Crystal, System, Theory, Remark, Result
solid Fe(C5H4F)2 (C5H4F has SMILES Fc1cc[cH-]c1), "molecular crystal, space group P21/c, Z = 4 in the primitive cell", rev-vdW-DF2, "this method missed its lab check on differences between like compounds; melting and decomposition are ignored; this method overstates metal-organics' vapor pressures, on average over tenfold; this functional's sublimation energies depend on the pseudopotentials", log10 of the 0 °C saturation vapor pressure in Pa -0.5; log10 of the 25 °C saturation vapor pressure in Pa 0.9; log10 of the 50 °C saturation vapor pressure in Pa 2.0; log10 of the 100 °C saturation vapor pressure in Pa 3.8; temperature giving 1 Torr saturation vapor pressure over the solid 326 K
bulk solid Au(PCl₃)Cl, "molecular crystal, space group P21/c, Z = 4 in the primitive cell", r²SCAN-D4//rev-vdW-DF2, the same calculation in rev-vdW-DF2 missed its lab check on differences between like compounds; melting and decomposition are ignored, log10 of the 25 °C saturation vapor pressure in Pa -1.6; log10 of the 75 °C saturation vapor pressure in Pa 0.7; log10 of the 125 °C saturation vapor pressure in Pa 2.4; log10 of the 175 °C saturation vapor pressure in Pa 3.8; temperature giving 1 Torr saturation vapor pressure over the solid 388 K
solid Nd(C12H22NO2)3 (C12H22NO2 has SMILES CCC(C=C([O-])C(C)(C)C)=NCCOC), "molecular crystal, space group P-1, Z = 2 in the primitive cell", r²SCAN-D4//rev-vdW-DF2, "the same calculation in rev-vdW-DF2 missed its lab check on differences between like compounds; melting and decomposition are ignored; this method overstates metal-organics' vapor pressures, on average over tenfold", log10 of the 25 °C saturation vapor pressure in Pa -8.1; log10 of the 225 °C saturation vapor pressure in Pa 3.0; log10 of the 275 °C saturation vapor pressure in Pa 4.5; log10 of the 325 °C saturation vapor pressure in Pa 5.7; temperature giving 1 Torr saturation vapor pressure over the solid 473 K
solid Ti2(C6H15NSi)2(NMe2)4 (C6H15NSi has SMILES CC[Si]([N-2])(CC)CC), "molecular crystal, space group P21/c, Z = 2 in the primitive cell", r²SCAN+rVV10//rev-vdW-DF2, the same calculation in rev-vdW-DF2 missed its lab check on differences between like compounds; melting and decomposition are ignored, log10 of the 200 °C saturation vapor pressure in Pa 0.4; log10 of the 250 °C saturation vapor pressure in Pa 1.9
solid Sn3(Me)6S3, "molecular crystal, space group P21/c, 8 formula units per primitive cell", rev-vdW-DF2, "this method missed its lab check on differences between like compounds; melting and decomposition are ignored; this method overstates metal-organics' vapor pressures, on average over tenfold; this functional's sublimation energies depend on the pseudopotentials", log10 of the 25 °C saturation vapor pressure in Pa -2.6; log10 of the 75 °C saturation vapor pressure in Pa 0.2; log10 of the 125 °C saturation vapor pressure in Pa 2.3; log10 of the 175 °C saturation vapor pressure in Pa 3.9; temperature giving 1 Torr saturation vapor pressure over the solid 393 K
solid Cr(py)(CO)3, "molecular crystal, space group P21/c, Z = 4 in the primitive cell", r²SCAN+rVV10//rev-vdW-DF2, the same calculation in rev-vdW-DF2 missed its lab check on differences between like compounds; melting and decomposition are ignored, log10 of the 25 °C saturation vapor pressure in Pa -2.0; log10 of the 75 °C saturation vapor pressure in Pa 0.5; log10 of the 125 °C saturation vapor pressure in Pa 2.4; temperature giving 1 Torr saturation vapor pressure over the solid 389 K
solid Y2(OtBu)2(C5H5)4, "hypothetical molecular crystal, P21/c, primitive cell containing 2 f.u., structure prototype: the Er analog", r²SCAN-D4//rev-vdW-DF2, "the same calculation in rev-vdW-DF2 missed its lab check on differences between like compounds; melting and decomposition are ignored; this method overstates metal-organics' vapor pressures, on average over tenfold; a very soft mode may overstate the entropy and pressure", log10 of the 25 °C saturation vapor pressure in Pa -8.3; log10 of the 200 °C saturation vapor pressure in Pa 1.4; log10 of the 250 °C saturation vapor pressure in Pa 3.0; log10 of the 300 °C saturation vapor pressure in Pa 4.3; temperature giving 1 Torr saturation vapor pressure over the solid 495 K
solid Ga(C5H7O3)3 (C5H7O3 has SMILES COC(=O)C=C(C)[O-]), "molecular crystal, space group P-1, 2 formula units per primitive cell, hypothetical packing copied from the Al analogue", PBE0-D4//rev-vdW-DF2, "the same calculation in rev-vdW-DF2 missed its lab check on differences between like compounds; melting and decomposition are ignored; this method overstates metal-organics' vapor pressures, on average over tenfold; a very soft mode may overstate the entropy and pressure", log10 of the 25 °C saturation vapor pressure in Pa -2.1; log10 of the 75 °C saturation vapor pressure in Pa 1.1; log10 of the 125 °C saturation vapor pressure in Pa 3.5; log10 of the 175 °C saturation vapor pressure in Pa 5.3; temperature giving 1 Torr saturation vapor pressure over the solid 368 K
solid Ga(CH2SiMe3)3 (CH2SiMe3 has SMILES C[Si](C)(C)[CH2-]), "hypothetical molecular crystal, P-1, primitive cell containing 2 f.u., structure prototype: the In analog", rev-vdW-DF2, "this method missed its lab check on differences between like compounds; melting and decomposition are ignored; this method overstates metal-organics' vapor pressures, on average over tenfold; this functional's sublimation energies depend on the pseudopotentials", log10 of the 0 °C saturation vapor pressure in Pa -0.4; log10 of the 25 °C saturation vapor pressure in Pa 1.3; log10 of the 50 °C saturation vapor pressure in Pa 2.7; log10 of the 100 °C saturation vapor pressure in Pa 4.9; temperature giving 1 Torr saturation vapor pressure over the solid 313 K